DFT results

Li2VCl6 [R-3] (element: V) was studied in r2SCAN+U+V, where its mean U by linear response in r2SCAN equals 4.48 eV and its mean V to the ligands by linear response in r2SCAN equals 0.03 eV.